Simulation summary

formula & space group & case & functional & remark & result \\
\hline
Al(acac)I2 on the Al-terminated Ni$_2$Al$_3$(10$\bar{1}$1) surface & - & acac: acetylacetonate & rev-vdW-DF2 & some starts fell apart, so it may be short-lived & ΔE$_{ZPE}$ upon adsorption -0.05 eV; net adsorbate charge (Bader partitioning of the electron density) -1.89 e; work-function difference between the surface with and without the adsorbate, one adsorbate per 1.93 nm² -0.01 eV; wavenumber of the stiffest harmonic adsorbate mode 3062 cm⁻¹ \\
monoclinic ZrO2 & P21/c & Ca on Zr's site next to Ti on Zr's site, charge -1, spin 1/2, about C1 symmetry, nucleus: O with 3 Zr at 2.16 to 2.20 Å and 1 O at 2.17 Å, with the most spin & DD-PBE0 on HSE06 geometries & this charge is never the stable one & isotropic hyperfine parameter a for ¹⁷O -63.6 MHz; axial component of the ¹⁷O hyperfine tensor, (A∥ − A$_{iso}$)/2 -92.1 MHz; quadrupolar coupling constant χ of oxygen-17 -8.83 MHz; Voronoi spin population of the atom 0.574 electrons \\
[VOF$_2$(OH)$_2$]2− in water & - & distorted trigonal bipyramidal, doublet & ωB97M-V/SMD//B3LYP-D4 with no outer waters & - & lowest V–F bond order (Wiberg) 0.42; largest WBI among the V–F bonds 0.44; WBI(V–O$_{oxo}$) 1.74; WBI of the V–O(hydroxide) bond 0.59 \\
amorphous In-Ga oxide (In:Ga = 1:2) & - & O atom (bonded to 1 In and 2 Ga at 1.84 to 2.10 Å), defect-free, quenched sample 6 & r2SCAN & such values missed their lab check; a learned potential made the glass & ¹⁷O C_Q 5.38 MHz; quadrupolar asymmetry 0.25 \\
HZO (HfZrO$_4$) & Pc & substitutional Sr impurity at the Hf site complexed with a substitutional W impurity at the Hf site, polar orthorhombic phase, Hf and Zr in alternate (001) planes, charge 0, atom: O with 1 W at 1.79 Å, 1 Zr at 2.32 Å and 1 Sr at 2.48 Å, 1.8 Å from the defect & r2SCAN & - & ground-state Bader charge of O -1.09 e; change in O Bader charge relative to the perfect crystal 0.23 e \\
4H-silicon carbide & - & substitutional Cl impurity at the C site complexed with a F interstitial, hexagonal C site, spin moment 0 μB in charge state 0 and 1 μB in charge state -1, metastable in charge state 0 & DD-r2SCAN & a lower electronic state was found; the carrier changes its orbital on the way; from an extrapolated curve; such barriers missed their lab check, and real ones can be far lower & E$_b$,n (classical, CC diagram, q = 0 before capture) 0.00 eV \\
amorphous ZrO$_2$ on an amorphous Al$_2$O$_3$ substrate & - & O atom (bonded to 1 Al at 1.75 Å and 2 Zr at 2.09 to 2.13 Å; 2.3 Å from the defect's centre; 0.4 Å into the amorphous Al2O3 from the interface) at an O vacancy (charge 0; 2.0 Å into the amorphous Al2O3 from the interface) in a stack & HSE06 ΔSCF & atoms' shifts narrowly missed their lab check; one small model of the interface; includes this model's interface dipole & ΔBE(O 1s) vs. the interior mean of defect-free amorphous ZrO$_2$ 0.60 eV \\
the reaction AlH(CH3)2* → AlH(CH3)* + CH3* on Al/Sc-terminated Al3Sc(111) precovered with 2.5 Me-amd per nm² & - & 2.03 nm² cell, Me-amd: N,N'-dimethylacetamidinate & RPBE//rev-vdW-DF2 & the barrier may be too high, as the path starts above the reactants' lowest state; the surface itself rearranges; the layer rearranges into a higher form than its reference, and a lower one may exist; the top lies below the separated reactants or products & transition-state energy relative to the separately adsorbed products -0.02 eV; transition-state energy relative to the gas-phase reactant -0.23 eV \\
Pbcn-Hf$_{0.5}$Zr$_{0.5}$O$_2$ containing 3.12 at.% Y (cation basis) and 1.56 at.% F (anion basis) & - & stress-free, Zr$_{16}$Hf$_{15}$YO$_{63}$F SQS supercell, one configuration & HSE06 on r2SCAN+rVV10 geometries & not checked against measurements & highest occupied electronic level measured from that of the polar Pca2_1 structure, with energies lined up at the anions -0.33 eV; anion-aligned conduction band edge, with the polar Pca21 phase's conduction band edge as zero 0.18 eV \\
the reaction cyclo[C(O)CCH2CHCCCH2CH2]* → cyclo[CCCH2CH2CCCH2CH]* + O* on Ir(100) & - & - & rev-vdW-DF2 & - & O-C separation at the saddle point for the dissociating bond 2.07 angstrom; magnitude of the imaginary vibrational wavenumber at the saddle point, slab kept rigid 229 cm⁻¹; Bader charge on the adsorbate in the transition state (net) -1.21 e; zero-point energy contribution to the forward activation barrier -0.07 eV \\
a single Pb adatom on monolayer 1T-PtSe2 & - & - & transition-state theory on PBEsol with r2SCAN+rVV10's prefactor & the same calculation in r2SCAN+rVV10 missed its lab check on barriers & site-to-site jump frequency per path along the easiest direction at 25 °C 3e+09 s⁻¹; site-to-site jump frequency per path along the easiest direction at 100 °C 9.8e+09 s⁻¹; site-to-site jump frequency per path along the easiest direction at 250 °C 3.9e+10 s⁻¹ \\
amorphous indium-zinc oxide (5:1 In:Zn) & - & O atom (neighbours In at 2.08 Å (which has 5 O), In at 2.12 Å (5 O), In at 2.21 Å (6 O), Zn at 2.25 Å (5 O); 3.72 Å from the defect) at an O vacancy holding two H (charge 0; as two H on metals; the missing O was bonded to 3 In; nearest metals In at 1.8 Å, In at 2.3 Å, In at 2.4 Å, In at 3.1 Å and In at 3.3 Å) & r2SCAN & such values missed their lab check; a learned potential made the glass & ¹⁷O C_Q 4.35 MHz; quadrupolar asymmetry 0.39 \\
amorphous InGaZnO$_4$ (a-InGaZnO$_4$) & - & O atom (neighbours Ga at 1.85 Å (which has 4 O), Zn at 1.99 Å (4 O), Zn at 2.00 Å (4 O), In at 2.44 Å (5 O); 1.94 Å from the defect) at an O vacancy (charge +2; the missing O was bonded to 1 In and 2 Zn; nearest metals Zn at 2.0 Å, In at 2.2 Å, Zn at 2.4 Å, Ga at 2.7 Å and Ga at 2.7 Å), broadened by 1 eV, energy scale aligned to the experimental peak of ZnO & LAK with a full core hole on r2SCAN geometries & such values missed their lab check; a learned potential made the glass & O K-edge absorption onset at a cross section of 0.25 Mb 532.15 eV; O K-edge XAS centroid (528–548 eV) 538.37 eV; energy of the 1st of 2 peaks in the oxygen K-edge X-ray absorption spectrum 535.0 eV; energy position of oxygen K-edge XANES peak 2 of 2 540.9 eV \\
α-Al2O3 & R-3c & Zr on Al's site, net spin 1 μB at charge 0 and 2 μB at charge -1 & HISS & this method missed its lab check & (0/-) thermodynamic transition level above the valence band edge 8.08 eV; (0/-) thermodynamic transition level below the conduction band edge 1.37 eV \\
V_C near the nitrided SiO$_2$/4H-SiC interface on the polar faces & - & 0.8 Å into the 4H-SiC from interface 2, the C face, (000-1), of 4H-SiC against nitrided SiO2, at a site bonded to 1 O + 3 Si & TASK & one site in one model; the same calculation in HSE06 missed its lab check & spacing of the (q/q−1) and (q+1/q) charge transition levels, U_eff = ε(q/q−1) − ε(q+1/q), at q = 0 2.77 eV; spacing of the (q/q−1) and (q+1/q) charge transition levels, U_eff = ε(q/q−1) − ε(q+1/q), at q = -1 -0.12 eV \\
amorphous In-Ga-Zn-O (In:Ga:Zn = 3:2:1) & - & O atom (bonded to 3 In and 1 Zn; 3.55 Å from the defect) at an O vacancy holding one H (charge +1; as H on metal; the missing O was bonded to 1 In, 2 Ga and 1 Zn; nearest metals Ga at 1.9 Å, In at 2.4 Å, Zn at 2.5 Å, Ga at 2.6 Å and Ga at 3.5 Å) & r2SCAN & such values missed their lab check; a learned potential made the glass & ¹⁷O C_Q -2.00 MHz; quadrupolar asymmetry 0.39 \\